Computed values

Formula  Case  Theory  Remark  Result
dissociative (e,2e) ionization of gas-phase Rh(C₂H₄) to C₂H₄⁺ and neutral Rh  -  r2SCAN-D4//ωB97X-D3(BJ)  not checked against measurements; a ground state's spin is unsure; an atom's spin-orbit lowering may be too small  thermodynamic threshold (T = 0 K) 12.08 eV
clean Si(001)-2×1  reaction SiH2Cl2(g) → SiHCl2* + H* (dissociative adsorption; SiHCl2 goes to the Ge atom and H to the Si atom) at neighbouring atoms of two dimers in one row (bare Si and bare Ge), 2.36 nm² cell  rev-vdW-DF2//r2SCAN+rVV10  r2SCAN+rVV10 missed its lab check on barriers; the path was followed in a higher electronic state  ΔE‡ (from the adsorbed state) 0.41 eV; apparent activation energy (TS relative to the separated reactants) -0.03 eV; reverse barrier 1.50 eV; overall kinetic barrier (largest cumulative energy climb between any state and a later one) 0.41 eV
elementary step C2* → 2C* on the (111) facet of Cu  -  RPBE//rev-vdW-DF2  only an estimate, as no saddle converged; the top lies below the separated reactants or products  reaction barrier measured from the adsorbed reactant 2.86 eV
isolated neutral Ru–Rh diatomic system  collision: head-on, energy: CM frame, electronic state: lowest found  scalar-relativistic LDA  not checked against measurements  distance of closest approach at 1 eV 1.635 Å; distance of closest approach at 3 eV 1.588 Å; distance of closest approach at 10 eV 1.481 Å; distance of closest approach at 30 eV 1.327 Å; distance of closest approach at 100 eV 1.116 Å; distance of closest approach at 300 eV 0.908 Å
In-Ga-Zn oxide (amorphous, 3:1:2 metal atomic ratio)  Zn atom (bonded to 5 O; 3.47 Å from the defect) at an O vacancy (charge +2; the missing O was bonded to 2 In and 1 Ga; nearest metals Ga at 2.4 Å, In at 2.6 Å, Ga at 3.2 Å, In at 3.3 Å and Zn at 3.4 Å)  LAK on r2SCAN geometries  such values missed their lab check; a learned potential made the glass; the sign means little, as η is near 1  zinc-67 quadrupolar coupling C_Q 22.2 MHz
the aqueous cleavage of the Si-N bond of Si(NH2)3-NHSiF3 (a cluster model of silicon nitride) by water (helped by H3PO4)  3 further explicit waters, etchant at 1 mol/L, associative path  r2SCAN-D4/SMD//B3LYP-D4  this method missed its lab check; the change with temperature is unreliable; probably overstates the barrier, as another protonated group would leave first; ωB97M-V's Si-N barriers are far below those from measured etch rates  log10(k_Eyring/s⁻¹) per bond at 80 °C with 1 mol/L etchant -4.0; log10(k_Eyring/s⁻¹) per bond at 160 °C with 1 mol/L etchant -0.7
reaction Cu(dmap)2* → Cu(CH3N(CH3)CH2CH(CH2)O)(dmap)* + H* on Al-terminated θ-CuAl2(001)  dmap: 1-dimethylamino-2-propoxide  rev-vdW-DF2  this method puts whole depositions too far uphill; a bond is so stretched that an adsorbate may be little more than its pieces  reaction energy E_rxn, non-interacting separate adsorbates 0.37 eV
gas-phase dissociative ionization e⁻ + InMe(PH3) → InMe + PH3⁺ + 2 e⁻  -  r2SCAN-D4//ωB97X-D3(BJ)  not checked against measurements  thermodynamic threshold (T = 0 K) 9.84 eV
aqueous conversion of [SrF(H2O)7]⁺ (distorted square antiprismatic, singlet) to [SrF(H2O)5]⁺ (octahedral, singlet)  balancing H2O in the liquid state  PBE0-D3(BJ)/SMD//B3LYP-D4 with no outer waters  not checked against measurements  standard Gibbs free energy change at 25 °C 8.5 kJ/mol
gaseous Al(C2H5)2(dmap)  10 Pa in 100 Pa of N2, dmap: 1-dimethylamino-2-propoxide  unimolecular rate theory on r2SCAN-D4//PBE0-D3(BJ)  the same calculation in ωB97M-V missed its lab check on main-group rates  base-10 logarithm of the total one-step unimolecular dissociation rate in s⁻¹ at 100 °C -13.6; base-10 logarithm of the total one-step unimolecular dissociation rate in s⁻¹ at 200 °C -8.0; base-10 logarithm of the total one-step unimolecular dissociation rate in s⁻¹ at 300 °C -4.2; base-10 logarithm of the total one-step unimolecular dissociation rate in s⁻¹ at 400 °C -1.2; temperature at which the total single-step unimolecular decomposition rate constant reaches 0.01 s⁻¹ 370 °C
m-HfO₂ (010) slab in vacuum (P21/c, 6 cation layers)  both in-plane lattice parameters strained by -3%, bare faces  r2SCAN+rVV10  not checked against measurements  surface energy per unit area (mean of both faces, relative to the equally strained crystal) 1.83 J/m^2; relative energy (unstrained monoclinic P21/c bulk taken as zero) 527.1 meV per cation; total energy of the uncleaved crystal at matching strain relative to that of undeformed monoclinic bulk (space group P21/c) 54.0 meV per cation; absolute vacuum-level difference between the two surfaces 0.00 eV
reaction Mo(CH2CHCH2)Cp(CO)2* + H* → MoCp(CO)2* + CH3CHCH2* on Mo(110)  -  RPBE//rev-vdW-DF2  only an estimate, as no saddle converged  activation energy relative to the separately adsorbed reactants 1.57 eV
Si(NH₂)⁺ + NH₂⁻ channel in the electron-impact ion-pair dissociation of gas-phase Si(NH₂)₂  -  PBE0-D3(BJ)//ωB97X-D3(BJ)  not checked against measurements  thermodynamic threshold (T = 0 K) 10.56 eV
gaseous Hf(tBu)(OMe)3⁺  doublet, cation of: (tert-butyl)trimethoxohafnium  ωB97X-D3(BJ)  -  ZPVE 6.652 eV
the gas-phase reaction SiMe(OMe)3 + H2O → Si(OH)(OMe)3 + CH4  -  transition-state theory on r2SCAN-D4//PBE0-D3(BJ)  not checked against measurements; the barrier from the reactants' complex may be much higher  log10 of the pseudo-first-order rate constant in s⁻¹ at 100 Pa of co-reactant and 200 °C -15.5; log10 of the pseudo-first-order rate constant in s⁻¹ at 100 Pa of co-reactant and 300 °C -12.6; log10 of the pseudo-first-order rate constant in s⁻¹ at 100 Pa of co-reactant and 400 °C -10.5
one Ni atom adsorbed on free-standing monolayer h-BN with a six-atom (one-ring) hole whose 6 rim atoms are each capped by one H  relaxed adsorption geometry  r2SCAN+rVV10  this method missed its lab check; the atom pulls one of the sheet's from its place  distance from the sheet's mid-plane 0.68 Å